DFT results

We ran transition-state theory on HSE06-D3(BJ)//r2SCAN+rVV10 on HfCl4 adsorbed on a full inhibitor layer of 2,2,6,6-tetramethyl-3,5-heptanedione (enol) (bound by Hthd + OH* → C11H19O2* + H2O; 1.4 per nm²) on amorphous SiO2 with 4.1 OH per nm² (1.45 nm² cell, gas at 10 Pa) (remark: not checked against measurements; one patch of a glass that a learned potential made; the reference layer relaxed to a lower form; the slab has a lower form; with estimated vibrations) and found that its log10 of the equilibrium fractional coverage by the intact molecule at 250 °C, ignoring reactions is -3.8.